Compound  Symmetry  Theory  Result
SrPbTi₂O₆  P4/mmm  vdW-DF-cx  formation energy -3.06 eV/atom
LaYAl2O6  R32  GGA-PBEsol  calculated smallest direct gap 4.532 eV